Simulation summary

r²SCAN run on trigonal K2In7 (space group P-3m1, #164), (10-10) surface finished: surface energy per unit area = 0.3 J/m2
r²SCAN run on CaZnSi2O6 clinopyroxene, (1 1 -1) surface finished: surface energy per unit area = 1.0 J/m2
r2SCAN+rVV10 run on Zn5In2Te8 (space group I-4m2), (301) surface (remark: may be polar) finished: surface energy per unit area = 0.5 J/m2
r²SCAN run on monoclinic Sc2GeTe4 (space group C2/m, #12), (1 0 0) surface finished: surface energy per unit area = 0.1 J/m2
r2SCAN+rVV10 run on cubic Cd3ZnSe4 (space group P-43m, #215), (1 0 0) surface finished: surface energy per unit area = 0.6 J/m2
r²SCAN run on orthorhombic TaFeB3 (space group Cmcm, #63), (0 1 0) surface finished: surface energy per unit area = 2.2 J/m2
r²SCAN run on cubic Sc4Rh7Ge6 (space group Im-3m, #229), (2 1 1) surface finished: surface energy per unit area = 1.8 J/m2
r²SCAN run on tetragonal Hf2N (space group P42/mnm, #136), (2 1 0) surface finished: surface energy per unit area = 2.2 J/m2
r²SCAN run on tetragonal Al2CTe (space group I-42d, #122), (1 0 1) surface (remark: may be polar) finished: surface energy per unit area = 1.2 J/m2
r²SCAN run on rhombohedral MgZrO3 (space group R3c, #161), (11-26) surface finished: surface energy per unit area = 1.8 J/m2
r²SCAN run on orthorhombic Mn5Ir (space group Cmmm, #65), (0 1 0) surface finished: surface energy per unit area = 1.7 J/m2
r2SCAN+rVV10 run on CoC5H5O4NS·3H2O (space group P21), (11-1) surface (remark: may be polar) finished: surface energy per unit area = 0.3 J/m2
r2SCAN+rVV10 run on orthorhombic CON6 (space group Pnma, #62), (1 0 2) surface finished: surface energy per unit area = 0.1 J/m2
r²SCAN run on orthorhombic TiPtSi (space group Pnma, #62), (1 1 2) surface finished: surface energy per unit area = 2.0 J/m2
r²SCAN run on Sc6Ni2Pd (space group Immm), (130) surface, no spin finished: surface energy per unit area = 1.4 J/m2
r2SCAN+U+rVV10 run on monoclinic CrReOF5·4H2O (space group P21, #4), (0 0 1) surface finished: surface energy per unit area = 0.7 J/m2